formula; symmetry; case; theory; remark; result
Cr1 Mn4 O7 Sr1; Cmc21; -; PBE+U; -; ΔH_f -2.12 eV atom⁻¹
Cd1 Li2 P2 Zn1; R3m; (0001) plane strained biaxially by -2%; DFT (PBEsol); doubtful; total (electronic + ionic) dielectric constant 16.1
C1 Hf3 N2; C2/m; -; PET-MAD-S 1.6 (machine-learned potential); -; ΔH_f -1.71 eV atom⁻¹
Mo1 W3; Fm-3m; -; PW91; doubtful: the k-mesh, or the interpolation on it, may be too coarse; "electronic DOS g(E_F) 0.536 states/eV per atom; Fermi-surface average of v_F 4.838 10⁵ m/s"
SnPtSe4; -; sheet, -1.2% biaxial strain in its plane; DFT (PBEsol); -; "average nearest-neighbor distance 2.531 Å; z_max − z_min of the atomic positions 3.040 Å; minimum distance from Pt to its nearest neighbors 2.502 Å; longest center-to-vertex distance in the Pt coordination polyhedron 2.506 Å"
Mo1 Se4 W1; P-6m2; (0001) plane strained biaxially by -1.6%; vdW-DF; -; harmonic average of the effective mass of holes over crystal directions 0.986 m0
Cu1 In1 S1 Se1; R3m; under uniaxial strain of +0.5% in the [11-20] direction; DFT (PBE); -; average volume per atom 23.5 A^3/atom
As1 Cu1 Rh1 Sb1; P3m1; -; DFT (PBE); -; "density of states within about 0.2 eV of the Fermi energy 0.646 states/eV per atom; Fermi-surface average of v_F 5.267 10⁵ m/s"